When the Mg₂Pd(101) surface (I4/mcm, No. 140) (t_film = 10.5 Å) is calculated with HSE06, the work function Φ is 3.8 eV.
When CrMo₃C₂N₂ (P3m1, No. 156) is calculated with HSE06, the D(E) averaged from about 0.2 eV below to about 0.2 eV above EF is 0.295 states/eV per atom.
When a two-dimensional (2D) nanosheet of Hf₂VTe₆ (C2/m, No. 12) (1-layer slab) is calculated with rVV10, the cleavage energy Ecl is 0.4 J m⁻².
We ran r2SCAN+rVV10 on Ca_Sr in Sr₂Pd₃ (C2/c, No. 15) (1 out of 12) and found that its D(E) averaged from about 0.4 eV below to about 0.4 eV above EF is 0.288 states/eV per atom.
When Br_Te (next to 1 Be and 3 Hg) in BeHg₃Te₄ (Amm2, No. 38) (1 out of 16) is calculated with BEEF-vdW (remark: doubtful: it includes the strain energy of another functional's geometry), the substitutional energy is -0.7 eV.
We ran SCAN+rVV10 on the RbCrSe₂(112̄0) surface (R3m, No. 160) (t_film = 3.8 Å) and found that its total magnetic moment per atom is 0.8 Bohr magnetons per atom.
We ran r2SCAN on Ba₃CaTe₃Se (Amm2, No. 38) and found that its formation energy from the elements is -2.1 eV per atom.
We ran HSE06 on the LaCu₂P₂(100) surface (P4/nmm, No. 129) (t_film = 8.4 Å) and found that its computed band gap is 0.0 eV.
When V_Rh⁰ in hexagonal close-packed rhodium (36-atom simulation cell, with respect to the elemental phases) is calculated with MEAM (force field), the formation energy E_f is 2.6 eV. In the lab, Rh (Fm-3m) shows a vacancy formation energy of 1.71 eV.
We ran PBEsol+DMFT on TaNbMoMn (P4mm) and found that its maximum PM-phase persistent d-shell moment is 0.268 μ_B and its largest instantaneous d-electron local moment is 1.917 μ_B.
When a two-dimensional (2D) nanosheet of AlPSiS (P3m1, No. 156) (3 ML) is calculated with HLE16, the electron effective mass is 0.40 m_e.
We ran vdW-DF-cx on HgZn₃S₂Te₂ (Cm, No. 8) and found that its computed band gap is 0.0 eV.
We ran r2SCAN-L on Te_As (site 7 of 8) in In₂GaBAs₄ (Pm, No. 6) (1 out of 16) (remark: doubtful: it includes the strain energy of another functional's geometry) and found that its substitutional energy is 0.5 eV.
We ran HSE06+D3(BJ) on Zr₂Se₃Te (C2/m, No. 12) and found that its computed widest band gap in the vicinity of the Fermi level is 0.374 eV and its computed occupied-unoccupied gap is 0.374 eV.
When V_Zn⁰ in Mg₆ZnAl (P6̄m2, No. 187) (periodic cell with 48 atoms) is calculated with r2SCAN, the average outward relaxation of the first-neighbor shell around the defect is 0.024 Å and the maximum host-atom displacement is 0.059 Å.
When V_K⁰ (10-fold site) in K₃MnH₅ (I4/mcm, No. 140) (periodic cell with 36 atoms) is calculated with r2SCAN (remark: not the ground state), the total spin magnetic moment of the cell is 19 μ_B and the highest spin moment of any atom is 3.646 μ_B.
We ran r2SCAN on the ZrPd₄Al₃(101̄0) surface (R3̄m, No. 166) (t_film = 3.8 Å) and found that its work function Φ is 3.9 eV.
When Zn substituting for In in TiVInC (P-3m1) (1 in 8) is calculated with LDA (remark: doubtful: it includes the strain energy of another functional's geometry), the substitutional energy is 0.2 eV.
When Ba2SrGaO (P4/mmm) is calculated with HISS, the c33 is 75.48 GPa, the c44 is 28.06 GPa, the νH is 0.237, the longitudinal sound speed in the polycrystalline material is 3.752 km/s, the polycrystalline transverse sound velocity is 2.203 km/s and the Debye characteristic temperature from elastic data is 232.9 K.
When MgCd₅HgTe₇ (P1, No. 1) is calculated with HSE06, the computed widest band gap in the vicinity of the Fermi level is 1.439 eV and the computed occupied-unoccupied gap is 1.439 eV.
We ran r2SCAN on the SrPdSb(100) surface (I4₁md, No. 109) (t_film = 4.5 Å) and found that its surface energy γ is 0.8 J m⁻².
When a sheet of Mg2Ga2S5 (P-3m1) (1 layer) is calculated with LDA, the directional harmonic mean hole mass ⟨1/mh*⟩⁻¹ is 0.547 m_e.
When Sr₂Ga₃Al₅ (C222, No. 21) is calculated with r2SCAN, the a-axis length is 6.237 Å, the lattice parameter b is 6.272 Å and the cell parameter along the c axis is 11.01 Å.
We ran r2SCAN on Oᵢ⁰ in Cu₂In (Cmcm, No. 63) (periodic cell with 36 atoms) and found that its D(E) averaged from about 0.4 eV below to about 0.4 eV above EF is 0.268 states/eV per atom.